Simulation summary

We ran PBEsol on a 3-atom Nb cluster on θ-TaN(0001), with a full layer of NH in the places of the next N (lowest form found, unreacted with the surface) (remark: the same calculation in r2SCAN+rVV10 missed its lab check; rests on an intact structure that is metastable against reacting with the surface; the program warned about an electronic state; an idealized termination) and found that its binding energy per atom against free atoms (positive if bound) is 5.48 eV.
When the Ti_6 cluster on α-cristobalite SiO₂(101) (2.4 OSiMe3/nm², 2.4 OH/nm²) (lowest form found, unreacted with the surface) is calculated with HSE06+D3(BJ)//r2SCAN+rVV10 (remark: the same calculation in r2SCAN+rVV10 missed its lab check; may include a change of the surface itself; an atom lies within the surface; a much lower form may have been missed; rests on an intact structure that is metastable against reacting with the surface; the program warned about an electronic state; the flat form may be barely stable, or a saddle; the heaped form may be barely stable, or a saddle; the flat form isn't level), the binding energy per atom against free atoms (positive if bound) is 2.22 eV.
We ran PBEsol on a 6-atom Sn cluster on W(110), with half a layer of O in threefold hollows (2×1) (lowest form found, unreacted with the surface) (remark: the same calculation in r2SCAN+rVV10 missed its lab check; the program warned about an electronic state; the flat form isn't level) and found that its binding energy per atom against free atoms (positive if bound) is 3.69 eV.
When a 6-atom Re cluster on monolayer MoSe2 (lowest form found, unreacted with the surface) is calculated with HSE06+D3(BJ)//r2SCAN+rVV10 (remark: the same calculation in r2SCAN+rVV10 missed its lab check), the binding energy per atom against free atoms (positive if bound) is 4.29 eV.
When Zn_6 on clean β-Si₃N₄(0001) (lowest form found, unreacted with the surface) is calculated with HSE06+D3(BJ)//r2SCAN+rVV10 (remark: the same calculation in r2SCAN+rVV10 missed its lab check; the surface is metastable, as it has a lower form; the flat form isn't level), the binding energy per atom against free atoms (positive if bound) is 1.93 eV and the energy to split into adsorbed clusters of 4 and 2 atoms is 0.32 eV.